Simulation summary

Fe5PtPdNi3 (space group Amm2); EAM (force field); bulk modulus 149 GPa
Mg5Zr4 (space group I4/mmm); PBEsol; bulk modulus 59 GPa
Cs₄PtO₄ (space group C2/m); PBEsol; bulk modulus 27 GPa
Cs2LiCrBr6 (space group P-3m1); SevenNet-0 (machine-learned potential); bulk modulus 11 GPa
WSnS₄ (space group Cm); rVV10; bulk modulus 34 GPa
VSnS₄ (space group Imma); MACE-MPA-0 (machine-learned potential); bulk modulus 41 GPa
NiSn₆Bi (space group C2/m); SevenNet-l3i5 (machine-learned potential); bulk modulus 37 GPa
Y₂NiZn (space group Fm3̄m); SevenNet-l3i5 (machine-learned potential); bulk modulus 64 GPa
ordered In₀.₄Al₀.₆P₀.₈Sb₀.₂ (space group R3m); PBEsol; bulk modulus 70 GPa
Sb2Se2Te (space group C2/m); PET-MAD-S 1.6+D3(BJ) (machine-learned potential); bulk modulus 37 GPa
Ta₃W (space group P4/mmm); r2SCAN; bulk modulus 228 GPa
Li4SrBi2 (space group R-3m); PBEsol; bulk modulus 29 GPa
ordered Cs₀.₅Rb₀.₅CdAs (space group P4mm); r2SCAN; bulk modulus 22 GPa
Fr₂AgAuCl₆ (space group I4/mmm); PBEsol; bulk modulus 17 GPa
AgRh₃Ni₄Pt (space group Cm); PET-OMat-S (machine-learned potential); bulk modulus 180 GPa
Ta₂V₃Sn (space group P6₃/mmc); PBEsol; bulk modulus 193 GPa